Calculated properties

Crystal, Case, Theory, Remark, Energy relative to the preferred form with site symmetry 1 [eV], Mean nearest-neighbor distance of Mo [Å], Shortest nearest-neighbor distance of Mo [Å], Longest nearest-neighbor distance of Mo [Å], Displacement of Mo from the lattice site [Å], Magnetic moment per dopant [μB]
MgZnO2 in space group Pmc2₁ doped to 1.3×10²¹ cm⁻³ with Mo on the Mg sublattice (6.25% of sites), "ordered alloy, periodic array of neutral dopants, at the undoped r2SCAN lattice, second-lowest competing form, site symmetry 1", r²SCAN, not checked against measurements, 0.11, 2.030, 1.890, 2.324, 0.34, 2